Computed values

1. magnesium oxide MgO, B-on-Mg substitution (BMg), charge 0, spin 1/2, about C3v symmetry, nucleus: Mg with 6 O at 1.96 to 2.13 Å, 4.7 Å from the atom with the most spin, mean of 3 alike: PBEsol on HSE06 geometries magnesium-25 quadrupole coupling constant eQV_zz/h -8.15 MHz, atomic spin population (Voronoi partitioning) 0.005 electrons